Calculations on K1 O12 P4 Sm1 (C2/c) with r²SCAN shifted to the HSE06 gap (remark: 4f levels left out) yield an energy at which direct absorption first reaches 1 per micrometre of 8.03 eV, a calculated offset of the absorption onset above the band gap of 0.58 eV, an energy at which direct absorption first reaches 10 per micrometre of 8.79 eV, a direct absorption coefficient at 589 nm of 0.00 per μm and a η_max of an ideal 0.5 μm thick solar cell (direct transitions only) of 0.0 %.
Calculations on C10H13Cl3N4Ni (Cc) with r²SCAN+rVV10 shifted to the HSE06 gap yield an energy at which direct absorption first reaches 1 per micrometre of 3.44 eV, a calculated offset of the absorption onset above the band gap of 0.34 eV, an energy at which direct absorption first reaches 10 per micrometre of 4.67 eV, a direct absorption coefficient at 589 nm of 0.00 per μm and a η_max of an ideal 0.5 μm thick solar cell (direct transitions only) of 1.4 %.
With r²SCAN+rVV10 shifted to the HSE06 gap, we obtain for C₉H₁₃NO₃ (P1̄) an energy at which direct absorption first reaches 1 per micrometre of 6.03 eV, a calculated offset of the absorption onset above the band gap of 0.05 eV, an energy at which direct absorption first reaches 10 per micrometre of 6.04 eV, a direct absorption coefficient at 589 nm of 0.00 per μm and a η_max of an ideal 0.5 μm thick solar cell (direct transitions only) of 0.0 %.
With r²SCAN+rVV10 shifted to the HSE06 gap, we obtain for C₉H₉NO₅S (P1̄) an energy at which direct absorption first reaches 1 per micrometre of 3.56 eV, a calculated offset of the absorption onset above the band gap of 0.07 eV, an energy at which direct absorption first reaches 10 per micrometre of 3.67 eV, a direct absorption coefficient at 589 nm of 0.00 per μm and a η_max of an ideal 0.5 μm thick solar cell (direct transitions only) of 1.1 %.
Calculations on C16H13Cl (P-1) with r²SCAN+rVV10 shifted to the HSE06 gap yield an energy at which direct absorption first reaches 1 per micrometre of 4.12 eV, a calculated offset of the absorption onset above the band gap of 0.11 eV, an energy at which direct absorption first reaches 10 per micrometre of 4.19 eV, a direct absorption coefficient at 589 nm of 0.00 per μm and a η_max of an ideal 0.5 μm thick solar cell (direct transitions only) of 0.0 %.
Calculations on Br6 Cs1 Er1 Pb1 (P312) with r²SCAN+rVV10 shifted to the HSE06 gap (remark: 4f levels left out) yield an energy at which direct absorption first reaches 1 per micrometre of 4.92 eV, a calculated offset of the absorption onset above the band gap of 0.01 eV, an energy at which direct absorption first reaches 10 per micrometre of 5.02 eV, a direct absorption coefficient at 589 nm of 0.00 per μm and a η_max of an ideal 0.5 μm thick solar cell (direct transitions only) of 0.0 %.
Calculations on Ca2 La1 O6 Sb1 (Pc) with r²SCAN shifted to the HSE06 gap yield an energy at which direct absorption first reaches 1 per micrometre of 6.11 eV, a calculated offset of the absorption onset above the band gap of 0.37 eV, an energy at which direct absorption first reaches 10 per micrometre of 6.35 eV, a direct absorption coefficient at 589 nm of 0.00 per μm and a η_max of an ideal 0.5 μm thick solar cell (direct transitions only) of 0.0 %.
With r²SCAN+U shifted to the HSE06 gap, we obtain for O8 Si2 U1 Y1 (I4̄m2) an energy at which direct absorption first reaches 1 per micrometre of 3.86 eV, a calculated offset of the absorption onset above the band gap of 0.69 eV, an energy at which direct absorption first reaches 10 per micrometre of 4.72 eV, a direct absorption coefficient at 589 nm of 0.00 per μm and a η_max of an ideal 0.5 μm thick solar cell (direct transitions only) of 0.5 %.
Calculations on tetragonal YOF (P4/nmm) with r²SCAN shifted to the HSE06 gap yield an energy at which direct absorption first reaches 1 per micrometre of 6.74 eV, a calculated offset of the absorption onset above the band gap of 0.29 eV, an energy at which direct absorption first reaches 10 per micrometre of 7.66 eV, a direct absorption coefficient at 589 nm of 0.00 per μm and a η_max of an ideal 0.5 μm thick solar cell (direct transitions only) of 0.0 %.
With r²SCAN+rVV10 shifted to the HSE06 gap, we obtain for C₁₈H₁₂N₆ (P1̄) an energy at which direct absorption first reaches 1 per micrometre of 4.01 eV, a calculated offset of the absorption onset above the band gap of 0.16 eV, an energy at which direct absorption first reaches 10 per micrometre of 4.33 eV, a direct absorption coefficient at 589 nm of 0.00 per μm and a η_max of an ideal 0.5 μm thick solar cell (direct transitions only) of 0.0 %.
Calculations on Ba2 La1 O6 Ta1 (R3̄) with r²SCAN shifted to the HSE06 gap yield an energy at which direct absorption first reaches 1 per micrometre of 5.43 eV, a calculated offset of the absorption onset above the band gap of 0.27 eV, an energy at which direct absorption first reaches 10 per micrometre of 5.99 eV, a direct absorption coefficient at 589 nm of 0.00 per μm and a η_max of an ideal 0.5 μm thick solar cell (direct transitions only) of 0.0 %.
Calculations on Ac2 H4 Te1 (R3̄m) with r²SCAN shifted to the HSE06 gap yield an energy at which direct absorption first reaches 1 per micrometre of 3.42 eV, a calculated offset of the absorption onset above the band gap of 0.33 eV, an energy at which direct absorption first reaches 10 per micrometre of 3.49 eV, a direct absorption coefficient at 589 nm of 0.00 per μm and a η_max of an ideal 0.5 μm thick solar cell (direct transitions only) of 1.4 %.